Computed values

crystal & case & functional & remark & ordinary low-field Hall coefficient R_H at 295 K (negative for electrons) [×10⁻¹⁰ m³/C] \\
\hline
L12 YPd₃ & r2SCAN-optimized geometry & HSE06 + Boltzmann transport with a constant mean free path & the same calculation in r2SCAN missed its lab check & 1.27 \\